crystal	symmetry	system	method	remark	result
orthorhombic BaSnSTe	Pmm2, No. 25	-	PET-OMat-S (machine-learned potential)	-	lowest optical phonon at the zone centre (negative if imaginary) -65.61 cm⁻¹
trigonal TiVMoN3	P3m1, No. 156	at 6 gigapascals	PBEsol	-	density of states within about 0.2 eV of the Fermi level 0.509 states/eV per atom
HfTiS2Se2	-	nanosheet, +1.5% uniaxial strain along the shortest lattice vector	PBE	-	calculated smallest direct gap 0.248 eV
orthorhombic caustic soda	-	-	PBE	without LO-TO splitting	highest zone-center phonon 3717 cm-1
monoclinic GeSi2N4	Pm, No. 6	biaxial ε_∥ = -1.2%, (100) plane	PBE	-	hole mass (harmonic mean over directions) 1.234 m_e; mean in-plane stress, positive in tension -5.131 GPa
monoclinic Hf2ZrTiO8	Cm, No. 8	-	PBEsol	-	calculated smallest direct gap 3.120 eV
Hf3TeSSe4	Cm	-	r2SCAN	doubtful: it includes the strain energy of another functional's geometry	formation energy -1.5 eV/atom
Ca2ScNbO6	P4/mmm	-	MACE-MPA-0 (machine-learned potential)	-	volume 13 Å³/atom
trigonal Hf3Mo3C2N4	P3m1, No. 156	-	PBE	-	density of states within about 0.4 eV of the Fermi level 0.430 states/eV per atom
monoclinic Pt2CuAl5	Pm, No. 6	-	PBE	-	volume 15 Å³/atom
BeSeO4	I-4	-	PBEsol	without LO-TO splitting	highest zone-center phonon 872 cm-1
orthorhombic MgSn2O4	Imma, No. 74	-	LDA	-	lattice constant a 6.212 Å; lattice constant b 6.928 Å; lattice constant c 8.724 Å; density 5.763 g/cm³; mean distance to the nearest neighbour 2.084 Å
tetragonal LuSi2NbO8	I-4m2, No. 119	-	SevenNet-l3i5+D3(BJ) (machine-learned potential)	-	shear modulus (Hill average) 92.41 GPa; Young's modulus (Hill average) 243.9 GPa; elastic constant C11 402.1 GPa; elastic constant C12 89.59 GPa; elastic constant C13 149.3 GPa; elastic constant C33 465.0 GPa
monoclinic Ru2Ni2CuAl5	P2/m, No. 10	uniaxial [001] strain of +2.4%, laterally clamped	PBEsol	doubtful	uniaxial stress, positive in tension 6.527 GPa
monoclinic ordered W0.5Mo0.5O3	Pm, No. 6	+1.5% [100]/[010] shear strain	HSE06@PBE	-	calculated band gap 3.0 eV
orthorhombic iron diarsenide	Pnnm, No. 58	-	vdW-DF	doubtful: the gap is so narrow that the bands may be inverted	electron effective mass 1.86 m_e